LAK on r2SCAN geometries run on low-density amorphous InGaZnO4 (5.53 g/cm³), O atom (bonded to 2 In and 1 Zn; 1.69 Å from the defect) at an O vacancy (charge +2; the missing O was bonded to 3 In and 1 Zn; nearest metals In at 2.2 Å, In at 2.4 Å, In at 2.8 Å, In at 3.3 Å and Zn at 3.5 Å) (remark: such values missed their lab check; a learned potential made the glass; includes a lasting rearrangement of the glass) finished: ¹⁷O QCC (C_Q) = 4.90 MHz